Calculated properties

According to r2SCAN + Kubo-Greenwood on PBEsol geometries, random substitution of aluminum by zirconium in cubic aluminum (Al) (space group Fm-3m) (mean over directions with stationary atoms, 5.8 defects for every 100 sites of the host lattice) has a residual resistivity of 35.3 μΩ cm and a residual resistivity per defect concentration of 6.1 μΩ cm per % of sites.

According to r2SCAN + Kubo-Greenwood on PBEsol geometries, random substitution of rhodium by zirconium in cubic rhodium (Rh) (space group Fm-3m) (mean over directions with stationary atoms, 2.9 defects for every 100 sites of the host lattice) has a residual resistivity of 8.5 μΩ cm and a residual resistivity per defect concentration of 2.9 μΩ cm per % of sites.

At the PBEsol + Kubo-Greenwood level, random substitution of aluminum by niobium in tetragonal copper dialuminide (CuAl2) (space group I4/mcm) (9% of Al sites, equivalent to 6.2 per 100 total lattice sites, no thermal vibrations, isotropic average) shows a residual resistivity of 81.9 μΩ cm and a residual resistivity per defect concentration of 13 μΩ cm per % of sites.

At the PBEsol + Kubo-Greenwood level, randomly placed Sb atoms on Al sites in NiAl (space group Pm-3m) (11.8 per 100 lattice sites, or 24% of the Al sites, atoms at rest, averaged over directions) (remark: a cell changed shape, which a film might not allow) shows a residual resistivity of 33.3 μΩ cm and a residual resistivity per defect concentration of 2.8 μΩ cm per % of sites.

At the PBEsol + Kubo-Greenwood level, random substitution of aluminum by silver in cubic scandium trialuminide (Al3Sc) (space group Pm-3m) (16% of Al sites, equivalent to 12.0 per 100 total lattice sites, no thermal vibrations, isotropic average) shows a residual resistivity of 63.5 μΩ cm and a residual resistivity per defect concentration of 5.3 μΩ cm per % of sites.

At the PBEsol + Kubo-Greenwood level, random substitution of ruthenium by magnesium in cubic ruthenium aluminide (RuAl) (space group Pm-3m) (24% of Ru sites, equivalent to 11.8 per 100 total lattice sites, no thermal vibrations, isotropic average) shows a residual resistivity of 113 μΩ cm and a residual resistivity per defect concentration of 9.6 μΩ cm per % of sites.

According to r2SCAN + Kubo-Greenwood on PBEsol geometries, random substitution of nickel by copper in orthorhombic nickel monosilicide (NiSi) (space group Pnma) (6% of Ni sites, equivalent to 3.1 per 100 total lattice sites, no thermal vibrations, isotropic average) (remark: the extrapolation to zero broadening is over 20% unsure; may be somewhat high, as the method gives the perfect crystal a resistivity too) has a residual resistivity of 5.8 μΩ cm and a residual resistivity per defect concentration of 1.9 μΩ cm per % of sites.